Calculated properties

With DFT (r2SCAN), we obtain for HfZr2N2 [P-3m1] a volume of 14.3 Å³ per atom. Calculations on Y4N2Te2S [C2/m] with DFT (r2SCAN) yield a formation energy of -1.96 eV per atom. Calculations on Mg2TiIr5B2 [P4/mbm] with DFT (r2SCAN) yield a calculated band gap of 0.00 eV. With DFT (r2SCAN), we obtain for A15 Ti3Au a shear modulus of 77 GPa and a Young's modulus of 196 GPa.